Simulation summary

compound	space group	case	theory	remark	total spin magnetic moment of the cell [μB]	largest atomic spin magnetic moment [μB]
chalcopyrite AGS	-	Zn$_{Ga}$ defect, 1-in-8 replacement	PBE	doubtful: the moment doesn't fit the electron count, so bands are partly filled on this k-mesh	0.723	0.040
ordered Mo$_{0.5}$W$_{0.5}$S$_{1.5}$Se$_{0.5}$	No. 156	Se$_{Mo}$[0] defect (next to 6 S), periodic cell with 36 atoms	r2SCAN+D3(BJ)	-	0.076	0.033
NiCO3	R-3c	Cu substituting for Ni, 1 in 8	PW91	-	1	1.539
InGaAl4P6	C222	neutral P vacancy (next to 4 Al), 24-atom cell	PBEsol	doubtful: the moment doesn't fit the electron count, so bands are partly filled on this k-mesh	0.893	0.050